1. clean Si(001)-(2×1) under +3.0% biaxial strain, neutral Ga atom on Si's site, surface cell area 2.51 nm²: r2SCAN+rVV10 (remark: a bare dimer is flat rather than buckled in some state; a structure isn't fully relaxed; on this stretched face a flat dimer may be lower; the reference has a trapped carrier, so it depends on that one's depth) mean Ga–host bond length ⟨d⟩ at a site in the outermost atomic layer 2.40 Å, d̄(Ga–host), third layer, inter-row site 2.43 Å, mean host–Ga bond length for substitutional Ga in the fourth atomic layer between the dimer rows 2.43 Å, mean bond length of Ga to its host neighbors in the ninth layer 2.41 Å